DFT results

hafnium oxide (space group Pca21), defect pair of nitrogen substituting for oxygen and lanthanum substituting for hafnium, charge +2, at a 3-fold site of O, C1 symmetry, local vibrational mode: the only one, mainly a stretch of O-N / RPBE at r2SCAN's lattice (remark: its lab check passed, but had no case like this) / harmonic wavenumber: 907 cm-1
amorphous Ga-Zn oxide (Ga:Zn = 1:1), O atom (neighbours Ga at 1.92 Å (which has 4 O), Zn at 2.00 Å (4 O), Zn at 2.01 Å (4 O), Zn at 2.15 Å (4 O); 3.04 Å from the defect) at an O vacancy (charge 0; the missing O was bonded to 2 Ga and 1 Zn; nearest metals Ga at 1.7 Å, Zn at 1.9 Å, Ga at 2.9 Å, Ga at 3.0 Å and Ga at 3.6 Å), 1 eV broadening, energy scale calibrated to ZnO's measured peak / r2SCAN with half a core hole (remark: not checked against measurements; a learned potential made the glass; includes a lasting rearrangement of the glass) / peak cross-section of the O K-edge absorption (1st of 3 peaks): 1.26 Mb / peak cross-section of the O K-edge absorption (2nd of 3 peaks): 1.10 Mb / peak cross-section of the O K-edge absorption (3rd of 3 peaks): 0.50 Mb
zinc orthostannate (space group P4122), lithium substituting for zinc, site 4a, first coordination shell 6 × O, average site–O distance 2.12 Å / r2SCAN with HSE06 band edges + a polaron self-interaction correction (remark: may be too deep; the host's gap may be too narrow; the carriers probably lie mostly on the host's atoms; this method missed its lab check) / transition level above valence band (0/-1): 0.87 eV / transition level below conduction band (0/-1): 2.40 eV
amorphous gallium zinc oxide with an atomic Ga:Zn ratio of 5:1, O atom (bonded to 3 Ga at 1.83 to 2.05 Å), pristine, quenched model 3 / LAK on r2SCAN geometries (remark: such values missed their lab check; a learned potential made the glass) / quadrupole coupling C_Q of ¹⁷O: 4.29 MHz